Simulation summary

Formula; Symmetry; Case; Functional; Result
B12 Fe1 Ho8 Rh4; C2/m; -; PBE; volume 14 Å³ per atom
ordered InSe₀.₅S₀.₅; R3m; -; PBE+D3; computed smallest direct gap 0.463 eV
C1 In2 O1 Ti4; P-3m1; (0001)-plane biaxial strain: -1.5%; PBEsol; strain normal to the (0001) plane 1.139 %
Cu2 In2 S3 Se1; C2; -; PET-OMAD-S+D3(BJ) (machine-learned potential); formation energy -0.5 eV per atom